Calculated properties

With r2SCAN+rVV10//rev-vdW-DF2, we obtain for the reaction SiH4* → SiH3* + H* on Mo(110) precovered with 10.7 Si per nm² (1.12 nm² cell) (remark: the same calculation in rev-vdW-DF2 missed its lab check on clean surfaces' barriers; it binds differently on the clean surface; the clean surface's value is doubtful) a transition-state destabilization relative to the clean surface, both energies referenced to the gas (positive = less stable) of 2.74 eV.

With PBEsol on rescaled r2SCAN geometries (VASP), we obtain for interstitial Na at the I3 (T2) stacking fault on (0001) in Si [P63/mmc] (charge +1, relative to its lowest site in the bulk) (remark: not checked against measurements) a relative energy of the site adjacent to 6 silicon atoms at a distance of 0.0 Å from the middle of the fault of 0.009 eV.

With LDA on r2SCAN+rVV10 geometries, we obtain for Sc_Al + Sc_Al defect pair at the 180° domain wall parallel to (21-30) in hexagonal wurtzite AlN (array of kinks spaced 2.5 cells apart on an IDB*, wall moves as the kinks move, defect of charge 0 with its members at (0.333, 0.667, 0) and (-0.667, 0.667, 0) of the non-polar parent cell, wall area 82 Å²/defect) (remark: not checked against measurements) an overall DW propagation barrier across the defect site (easier direction) of 1.095 eV, an overall activation energy for the domain wall to cross the defect, harder direction of 1.146 eV and a pristine-wall migration barrier for the same area of wall of 0.976 eV.

With harmonic transition-state theory on rev-vdW-DF2, we obtain for RuH(PF3)4* → RuH(PF3)3* + PF3* on Al-terminated RuAl(100) (remark: this method missed its lab check on barriers; an adsorbate has partly split) a base-10 logarithm of the per-site reverse rate constant in s⁻¹ at 300 °C and unit coverages of -15.0.

With r2SCAN ΔSCF, we obtain for a fluorine–calcium divacancy (V_F–V_Ca) in cubic CaF2 (charge -1, atom: F with 3 Ca at 2.24 to 2.25 Å, 2.6 Å from the defect) (remark: such values missed their lab check, which had only other elements) a binding-energy shift of the F 1s photoemission peak from its position in the defect-free material of -1.26 eV, an initial-state term of ΔEB(F 1s) (defective minus perfect crystal) of -1.30 eV and a core-hole screening component of the fluorine 1s XPS chemical shift vs. the defect-free crystal of 0.04 eV.

Calculations on the O-site N dopant in amorphous InGaZnO (In/Ga/Zn = 3/1/2) (In–O bond distances of 2.03, 2.05 and 2.08 Å at this oxygen site before the defect is introduced) with HSE06 (relaxed in HSE06) (remark: a learned potential made the glass; not checked against measurements, and a related check on crystals missed; the RPA puts such levels lower in energy; one site in one model) yield an Ec − ε(+/-) of 0.93 eV.

With PBE0-D3(BJ)//ωB97X-D3(BJ), we obtain for the gas-phase ion-pair formation e⁻ + CoF2(NH2) → CoF2⁻ + NH2⁺ + e⁻ (remark: not checked against measurements) a minimum energy thermochemically required for the reaction at 0 K of 10.92 eV.

Calculations on the reaction O-H* + Ru(EtCp)(NC4H4) → O-Ru(NC4H4)* + EtCpH (Ru(EtCp)(NC4H4) = (ethylcyclopentadienyl)(pyrrolyl)ruthenium) on a-TiO2 (4.1 OH/nm²) (1.46 nm² slab cell, gas phase at 10 Pa) with transition-state theory on r2SCAN+rVV10 (remark: this method missed its lab check on sticking probabilities; one patch of a glass that a learned potential made; other bonds change too; the product can fall back, so it assumes a further step that takes 1 s; the saddle may be that of another motion; with estimated vibrations) yield a log₁₀ of the net reaction rate per surface site (s⁻¹) at 150 °C, side reactions ignored of -19.3, a log₁₀ of the net reaction rate per surface site (s⁻¹) at 250 °C, side reactions ignored of -15.6, a log₁₀ of the net reaction rate per surface site (s⁻¹) at 350 °C, side reactions ignored of -14.6 and a log₁₀ of the net reaction rate per surface site (s⁻¹) at 450 °C, side reactions ignored of -14.6.